Simulation summary

r²SCAN+rVV10 predicts that a shorted capacitor of polar (Pca21) Hf0.5Zr0.5O2 (001) between RuAl(110) electrodes (8 cation planes thick, ordered alloy, CsCl-type RuAl strained to fit the film, abrupt single-domain model, polarization counted from cubic fluorite) (remark: this method missed its lab check; includes any change in the interface's bonding) has a switching-induced shift of the electron injection barrier (P away from minus toward the electrode) of 0.14 eV, a thick-film-scaled ΔΦ$_{B}$ for electrons (P away from electrode − P toward electrode) of 0.14 eV and an effective screening length λ of 0.011 angstrom.

PBEsol ΔSCF on r²SCAN geometries gives N on Si's site next to Sb on Si's site in diamond cubic Si (space group Fd-3m) (charge 0, atom: N with 3 Si at 1.83 to 1.84 Å, part of the defect) (remark: such values missed their lab check; one k-point can split like atoms by about 0.3 eV) a N 1s core-level shift with respect to N_Si in the -1 charge state of 0.33 eV.

ωB97M-V//ωB97X-D3(BJ) gives the gas-phase dissociation ZnCl2(NCMe)⁺ → ZnCl(NCMe) + Cl⁺ (NCMe: acetonitrile) (remark: not checked against measurements) a fragmentation energy at 0 K of 8.01 eV.

r2SCAN predicts that a free-standing (10$\bar{1}$0) nanofilm (thickness 0.84 nm) of MoP (space group P$\bar{6}$m2) (thickness: 6 atomic layers, termination: asymmetric (P on top), adsorbate: N (ordered, top side only), coverage: 9.7 atoms/nm²) (remark: not checked against measurements; the adsorbed layer is unstable against desorbing as molecules) has a nitrogen adsorption energy ΔE$_{ads}$ per adatom (referenced to ½ N$_{2}$, negative if favorable, without zero-point correction) of 0.99 eV.

PBEsol predicts that Ti replacing Cu at the (112)[1$\bar{1}$0] STGB in θ-CuAl$_{2}$ (0.83 nm² per solute atom) (remark: not checked against measurements; the fracture surfaces are metastable) has a Rice-Wang strengthening energy per solute atom (positive = strengthening, negative = embrittling), solute left at its as-cleaved site of 0.58 eV.

r²SCAN+rVV10 predicts that initially unpassivated, dimerized germanium (100) in the buckled p(2×2) structure, after adsorbing 1.6 hydrogen atoms per nm² (surface unit cell of 1.28 nm²) has an average Bader charge on added H atoms coordinated to 1 Ge of -0.31 e and a d(H-Ge), mean for added H bonded to 1 Ge of 1.539 angstrom.

r²SCAN+rVV10 gives a β-phase Si$_{3}$N$_{4}$(0001) surface carrying 6.0 fluorine atoms and 6.0 NH groups per nm² on which 2.7 nitrogen atoms per nm² have then been exchanged for 3 F apiece (surface unit cell of 1.50 nm²) (remark: a rebuilt layer, which a real surface needn't reach; from a provisional projection; this coverage is unstable against its neighbours, or a lower structure was missed) an avg. ICOHP(Si–N) before modification (intact back bonds, lifted surface Si bound to 2 added F) of -8.20 eV and a mean ICOHP of unbroken Si–N backbonds after surface modification (lifted surface Si bound to 2 added F) of -8.55 eV.

HSE06 ΔSCF on r²SCAN+rVV10 geometries gives an N atom (in C12H31MoN4; bonded to 2 C and Mo; N-C 1.45 to 1.46 Å, N-Mo 1.96 Å) of the adsorbed product of the step O-H* + Mo(NtBu)2(NMe2)2 → O-Mo(NtBu)(NHtBu)(NMe2)2* on α-cristobalite SiO2(101) with 4.9 single silanols per nm² (coverage 0.61 per nm²) (remark: its lab check passed, but had no case like this; the product may have lower forms) a N 1s binding energy (referenced to the vacuum level of the adsorbate-free surface, calibrated to one measured line) of 403.83 eV.

r2SCAN gives an In atom (bonded to 5 O; to 6 O without the defect; 3.77 Å from the defect) at interstitial H (charge -1; as a hydroxyl; nearest metals Ga at 2.4 Å, Ga at 2.6 Å, Zn at 2.6 Å, In at 2.7 Å and In at 2.8 Å) in amorphous oxide with a metal composition of In:Ga:Zn = 5:1:3 (remark: such values missed their lab check, which had only other elements; a learned potential made the glass; it may ionize in a larger cell; metals trap two of the electrons, and in HSE06 such forms are almost never as stable as charge +1; includes a lasting rearrangement of the glass; the sign means little, as η is near 1) a ¹¹⁵In NMR quadrupolar coupling parameter C_Q of -179 MHz and a quadrupole asymmetry parameter η of 0.98.

ωB97M-V//r²SCAN+rVV10 predicts that the reaction O-H* + WOCl4 → O-WOCl3* + HCl on amorphous Al2O3 with 7.2 OH per nm² (1.11 nm² cell) (remark: r2SCAN+rVV10 missed its lab check on barriers; a higher saddle may lie on the way; includes a surface proton's move; one patch of a glass that a learned potential made; other bonds change too; the slab has a lower form) has an activation barrier from the adsorbed state of 0.53 eV.

r2SCAN gives an In atom (neighbours O at 2.05, 2.07, 2.13, 2.26, 2.27 and 2.45 Å; nearest metal Ga at 3.07 Å; 3.56 Å from the defect) at an O vacancy holding two H (charge +1; as two H on metals; the missing O was bonded to 3 In and 1 Zn; nearest metals In at 2.0 Å, Zn at 2.1 Å, In at 2.3 Å, In at 2.5 Å and Zn at 3.6 Å) in amorphous In-Ga-Zn oxide (In:Ga:Zn = 2:1:2) (remark: a learned potential made the glass; the structure isn't a minimum in HSE06; this form is never the stable one in HSE06) a local s spin magnetization inside the PAW sphere of -0.002 electrons, a p component of the local spin magnetization in the PAW sphere of -0.001 electrons and a d-projected spin population within the atomic PAW sphere of 0.001 electrons.

scalar-relativistic CCSD(T) predicts that an isolated H⁰–N⁰ atom pair (lowest-energy state found, zero impact parameter, as a function of c.m. collision energy) (remark: not checked against measurements) has a distance of closest approach at 1000 eV of 0.0700 angstrom.

HSE06 on r²SCAN geometries gives an O atom (bonded to 1 In and 3 Zn at 1.93 to 2.15 Å) in amorphous indium-zinc oxide (1:3 In:Zn) (quenched sample no. 1, free of defects) (remark: such values missed their lab check; a learned potential made the glass) a ¹⁷O QCC (C_Q) of 1.90 MHz.

PBEsol + defect scattering theory gives Ti$_\text{Ni}$ in Ni$_{2}$Si (space group Pnma) (Ni (4c), 1NN: Si, 2.32 Å) (remark: not checked against measurements) a direction-averaged residual resistivity per atomic percent in the dilute limit of 42.6 μΩ cm per at.%.

HSE06 predicts that Ba$_{2}$Mg$_{3}$Si$_{4}$ (space group C2/m) (r2SCAN-relaxed structure, b < a < c) has a ⟨v$_{F}$⟩ of 4.15 ×10⁵ m/s.

r²SCAN+rVV10//rev-vdW-DF2 gives the reaction 3 AlH3(N(CH3)3)(g) + 2 MoOF4(g) → Mo(s) + MoO2F2(g) + 3 AlHF2(g) + 3 N(CH3)3(g) + 3 H2(g) (remark: this method missed its lab check, putting depositions too far uphill) an electronic reaction energy ΔE$_{r}$ of -4.15 eV, a ΔG at 200 °C with each gas at 1 bar of -7.79 eV, a ΔG at 300 °C with each gas at 1 bar of -8.48 eV and a ΔG at 400 °C with each gas at 1 bar of -9.18 eV.

r2SCAN gives an O atom (bonded to 1 In, 1 Ga and 2 Zn; 2.97 Å from the defect) at an O vacancy holding one H (charge +1; as H on metal; the missing O was bonded to 1 In and 2 Zn; nearest metals Zn at 2.0 Å, In at 2.1 Å, Zn at 2.3 Å, Ga at 2.8 Å and Ga at 3.0 Å) in am-InGaZnO$_{4}$ (remark: not checked against measurements; a learned potential made the glass; without the cell's charged background, about 0.2 eV higher per unit of positive charge; with the core hole its sign may differ) an initial-state O 1s core-level binding energy shift relative to the O average in the defect-free film of -0.12 eV and an initial-state O 1s core-level binding energy shift relative to the same atom in the defect-free structure of 0.11 eV.

rev-vdW-DF2 predicts that the reaction Ir(acac)(CO)2* + H* → Ir(CO)2* + Hacac* on Ir(211) (Hacac: acetylacetone (enol), acac: acetylacetonate) (remark: this method puts whole depositions too far uphill) has a reaction energy for separately adsorbed reactants and products of -0.12 eV.

transition-state theory with Eckart tunneling on PW6B95-D3(BJ)//ωB97X-D3(BJ) predicts that the homogeneous gas reaction in which WCl$_{5}$ and SiH$_{2}$Cl$_{2}$ swap ligands to yield WHCl$_{4}$ and SiHCl$_{3}$ (remark: not checked against measurements; strong spin-orbit coupling is left out) has a log₁₀ of the second-order rate constant (cm³ molecule⁻¹ s⁻¹) in the infinite-pressure limit at 100 °C of -22.2, a log₁₀ of the second-order rate constant (cm³ molecule⁻¹ s⁻¹) in the infinite-pressure limit at 200 °C of -20.7, a log₁₀ of the second-order rate constant (cm³ molecule⁻¹ s⁻¹) in the infinite-pressure limit at 300 °C of -19.7 and a log₁₀ of the second-order rate constant (cm³ molecule⁻¹ s⁻¹) in the infinite-pressure limit at 400 °C of -19.0.

r2SCAN predicts that an H atom (neighbours Ga at 1.63 Å (which has 4 O), In at 2.32 Å (5 O); nearest O at 2.58 and 2.59 Å) at an O vacancy holding one H (charge -1; as H on metal; the missing O was bonded to 3 In and 1 Ga; nearest metals Ga at 1.7 Å, In at 2.4 Å, In at 2.6 Å, In at 2.9 Å and In at 3.4 Å) in amorphous oxide with a metal composition of In:Ga:Zn = 3:1:1 (remark: such values missed their lab check, which had only other elements; a learned potential made the glass; it may ionize in a larger cell; metals trap two of the electrons, and in HSE06 such forms are almost never as stable as charge +1; includes a lasting rearrangement of the glass) has a ²H quadrupolar coupling constant (C_Q) of 0.057 MHz and a quadrupole asymmetry parameter η of 0.22.

ωB97M-V//PBE0-D3(BJ) predicts that the gas-phase reaction SiH3OCH(CH2N(CH3)2)(CH3) → Hdmap + SiH2 (Hdmap: 1-dimethylamino-2-propanol) (remark: not checked against measurements) has a Δ$_{r}$H(298 K) of 310.6 kJ/mol.

r2SCAN gives an amorphous HfO$_{2}$ film with Ti$_{3}$AlC(001) top and bottom electrodes (at interface 1) (remark: one small model of the interface; the same calculation in HSE06 failed its lab check on electron barriers) an energy separation of the Fermi level above the oxide valence band maximum of 3.54 eV.

HSE06 gives a V_O complex with 2 N replacing 2 neighboring O, near the a-HfO$_{2}$/a-In$_{3}$GaZn$_{2}$O$_{8}$ interface (z = 0.5 Å into amorphous In$_{3}$GaZn$_{2}$O$_{8}$, with z = 0 at interface 1) (remark: one site in one model; one charge is only metastable; the glass itself may hold the carrier; the defect moves or rebonds away from this site; a nearby site is lower; a lower state of another sort isn't counted; includes a wider rearrangement of the stack; this method missed its lab check) an E$_{t}$ − E$_{v}$ (+4/+3), a-In$_{3}$GaZn$_{2}$O$_{8}$ of 2.46 eV.

HSE06 predicts that free-standing 1T-PtSe$_{2}$ monolayer with an H interstitial inside the layer (remark: not checked against measurements) has a binding energy of the free neutral atom to the sheet (positive if bound) of 1.29 eV.